With LAK on r²SCAN geometries, we obtain for an In atom (with a share of the trapped electrons; neighbours O at 2.19, 2.20, 2.23, 2.24 and 2.28 Å; nearest metal Ga at 2.95 Å; 1.85 Å from the defect) at an O vacancy (charge 0; the missing O was bonded to 3 In and 1 Ga; nearest metals Ga at 1.4 Å, In at 1.9 Å, In at 2.2 Å, In at 2.6 Å and Ga at 3.4 Å) in amorphous InGaZnO₄ (remark: such values missed their lab check, which had only other elements; a learned potential made the glass; the sign means little, as η is near 1) a C_Q(¹¹⁵In) of 76 MHz and a quadrupole asymmetry parameter η of 0.99. With LAK on r²SCAN geometries, we obtain for an In atom (bonded to 6 O; 3.13 Å from the defect) at interstitial H (charge -1; as H on metal; nearest metals Zn at 1.6 Å, Zn at 1.9 Å, In at 2.9 Å, Zn at 3.0 Å and Zn at 3.0 Å) in a-In-Zn-O (cation ratio In:Zn = 1:3) (remark: such values missed their lab check, which had only other elements; a learned potential made the glass; usually not the lowest form at this charge) a C_Q(¹¹⁵In) of 236 MHz. Calculations on an In atom (bonded to 6 O; 3.81 Å from the defect) at an O vacancy holding one H (charge -1; as H on metal; the missing O was bonded to 2 In and 2 Zn; nearest metals Zn at 1.5 Å, In at 2.1 Å, In at 2.2 Å, Zn at 2.4 Å and In at 3.4 Å) in amorphous In-Ga-Zn oxide (In:Ga:Zn = 2:1:1) with r2SCAN meta-GGA (remark: such values missed their lab check, which had only other elements; a learned potential made the glass; it may ionize in a larger cell; metals trap two of the electrons, and in HSE06 such forms are almost never as stable as charge +1) yield a C_Q(¹¹⁵In) of -94 MHz and a quadrupole asymmetry parameter η of 0.33. With LAK on r²SCAN geometries, we obtain for an In atom (bonded to 6 O; 3.41 Å from the defect) at interstitial H (charge -1; as a hydroxyl; nearest metals Ga at 2.4 Å, In at 2.8 Å, In at 3.0 Å, In at 3.1 Å and In at 3.1 Å) in amorphous In-Ga-Zn-O (In:Ga:Zn = 10:1:1) (remark: such values missed their lab check, which had only other elements; a learned potential made the glass; metals trap two of the electrons, and in HSE06 such forms are almost never as stable as charge +1; includes a lasting rearrangement of the glass) a C_Q(¹¹⁵In) of -140 MHz.